First-principles data

Calculations on a surface Al atom (bonded to 6 Ru and 3 Al, and to O of the adsorbate; 0.1 Å above the adsorbate-free surface's top heavy atom) beside intact adsorbed SO2 on bare RuAl(110) (coverage 1.00 per nm²) with RPBE ΔSCF on r2SCAN+rVV10 geometries (remark: its lab check passed, but had no case like this; its calibration, in a metal, may not carry over) yield a core-level Al 2p3/2 binding energy (from the Fermi level, calibrated to one measured line) of 72.37 eV.

Calculations on the gas-phase DEA reaction GeFI + e⁻ → GeF + I⁻ with CCSD(T)//ωB97X-D3(BJ) (remark: not checked against measurements) yield a thermochemical threshold energy at 0 K of -0.13 eV.

Calculations on a $\mathrm{C_{Al}}$ center in wurtzite AlN [#186] (charge 0, spin 1/2, about Cs symmetry, nucleus: Al with 4 N at 1.87 to 2.03 Å, 3.15 Å from the atom with the most spin) with PBEsol on HSE06 geometries yield a quadrupole coupling eQVzz/h of ²⁷Al of -7.75 MHz and a net spin on the atom (in its Voronoi cell) of 0.031 electrons.

Calculations on the gas-phase reaction GeCl3(OEt) → GeHCl3 + MeCHO with transition-state theory on CCSD(T)//PBE0-D3(BJ) (remark: not checked against measurements) yield a log10 of the high-pressure rate constant in s⁻¹ (200 °C) of -18.1, a log10 of the high-pressure rate constant in s⁻¹ (300 °C) of -12.5 and a log10 of the high-pressure rate constant in s⁻¹ (400 °C) of -8.6.

Calculations on an interstitial Ru in OSG (SiCOH) (a quarter of bridging linkages CH$_{2}$) (charge 0 e, most stable site in each amorphous cell, cell-averaged) with PBEsol on r2SCAN geometries (remark: not checked against measurements; the glass is a bond-switching model; this method may prefer other sites) yield a solution energy (against bulk Ru) of 4.88 eV and a solution energy (against a free Ru atom) of -2.89 eV.

With rev-vdW-DF2, we obtain for the reaction Ru(acac)2(CO)* → Ru(acac)(CO)* + acac* on Ru(0001) (acac: acetylacetonate) (remark: this method puts whole depositions too far uphill) a reaction energy (each species adsorbed separately) of -0.18 eV.

Calculations on one N2 molecule in Si$_{40}$O$_{40}$N$_{18}$C$_{10}$H$_{14}$ model of amorphous SiOCN with 11 at.% hydrogen (at one cell's bottleneck, in a ring of 10 Si, 2 C, 2 N and 6 O atoms, centred 2.19 Å from the nearest atom of the undisturbed glass, closest contact N to H 2.31 Å) with r2SCAN on r2SCAN+rVV10 geometries (remark: not checked against measurements; the glass is a bond-switching model; for the intact gas, which may also react with the glass) yield a barrier to permeation (highest point of the easiest path through the glass, relative to the free gas) of 1.08 eV and a barrier to diffusion (highest point of the easiest path through the glass, relative to the lowest site) of 1.16 eV.

With r²SCAN, we obtain for Cl trapped at a vacancy of N in TaN [#189] (Cl coordination: 5 Ta + 4 N, incl. E$_{f}$ of the N vacancy, μ_Cl from Cl$_{2}$(g), μ_N from elemental N) (remark: not checked against measurements) a solution energy (without zero-point energy) of 6.76 eV and a solution energy (with zero-point energy) of 6.82 eV.

With RPBE//rev-vdW-DF2, we obtain for CH$_{2}$CCCCH adsorbed on the Mo (110) facet (remark: the same calculation in rev-vdW-DF2 missed its lab check) a formation energy (against CH4(g) and H2(g)) of 5.94 eV.

With optB88-vdW//rev-vdW-DF2, we obtain for Mo(N(CH3)2)3 adsorbed on Mo/N-terminated β-Mo2N(001) (remark: the same calculation in rev-vdW-DF2 missed its lab check) a formation energy (against Mo(s), CH4(g), NH3(g) and H2(g)) of 2.49 eV.

With r2SCAN with spin–orbit coupling, we obtain for Mo$_{5}$As$_{4}$ [#87] (r2SCAN-optimized geometry) a mean Fermi velocity of 4.30 ×10⁵ m/s.

Calculations on an H atom (neighbours Ga at 1.55 Å (which has 3 O); nearest O at 2.71 and 2.76 Å) at an O vacancy holding one H (charge 0; as H on metal; the missing O was bonded to 3 Ga; nearest metals Ga at 1.9 Å, Ga at 1.9 Å, Ga at 2.0 Å, Ga at 3.6 Å and Zn at 3.7 Å) in amorphous GaZnO_x (Ga/Zn = 5/1) with LAK on r2SCAN geometries (remark: a learned potential made the glass; this form is never the stable one in HSE06) yield a net s spin on the atom (in its PAW sphere) of 0.026 electrons.